First-principles data

crystal  symmetry  case  method  remark  result
copper disulphide  Pnnm, #58  r2SCAN structure, axes c < a < b  PBEsol + Boltzmann transport with a constant mean free path  not checked against measurements  three-axis average of the transverse orbital MR at a field-mean free path product of 100 T nm 0.33 %; three-axis average of the transverse orbital MR at a field-mean free path product of 1000 T nm 12 %; three-axis-averaged longitudinal orbital magnetoresistance at Bλ = 100 T·nm 0.19 %; three-axis-averaged longitudinal orbital magnetoresistance at Bλ = 1000 T·nm 6.7 %
amorphous In-Ga-Zn oxide (In:Ga:Zn = 2:1:2)  -  O atom (bonded to 2 In and 1 Zn at 2.00 to 2.09 Å), defect-free, quenched sample 3  r2SCAN with semicore states  such values missed their lab check; a learned potential made the glass  ¹⁷O quadrupole coupling constant (C_Q) 4.63 MHz